Computed values

RPBE//rev-vdW-DF2 gives decomposition of adsorbed CH2CC to adsorbed CH2 and adsorbed C2 on the Cu(111) surface (remark: not checked against measurements) an energy of reaction with all species adsorbed separately of 1.53 eV.
optB88-vdW//rev-vdW-DF2 predicts that the reaction CH3CH2CH2CH3* → CH3CH2CH2CH2* + H* on Al/Ni-terminated NiAl(110) (remark: not checked against measurements) has an energy of reaction with all species adsorbed separately of 0.83 eV.
optB88-vdW//rev-vdW-DF2 gives the reaction SiI2N(CH3)2* → N(CH3)2* + SiI2* on Si-terminated hexagonal MoSi2(10-11) (remark: not checked against measurements; the surface itself rearranges) an energy of reaction with all species adsorbed separately of -0.37 eV.
rev-vdW-DF2 on r2SCAN+rVV10 geometries gives the reaction Si-C + HF → Si-F + H-C of one molecule with one Si-C bond in Si28B24N54C8H10 model of amorphous SiBCN with 8 at.% hydrogen (at one 1.96 Å bond picked as typical, with the attacked Si bonded to 3 N and 1 C, and the leaving C to 1 B and 3 Si at angles of 80°, 108° and 134° to the bond) (remark: the same calculation in r2SCAN+rVV10 missed its lab check on reaction energies; the glass is a bond-switching model; other bonds change too; this glass's gap and easiest reactions may be those of defects; the molecule splits at another bond first) a reaction energy relative to the gas-phase molecule and the pristine glass (negative = exothermic) of -0.50 eV.